With r2SCAN+rVV10, we obtain for SrPb2Sb2 (R-3m) a mean Bader basin volume (Sr) of 21.1 Å³, a mean Bader basin volume (Pb) of 32.2 Å³ and a mean Bader basin volume (Sb) of 43.4 Å³.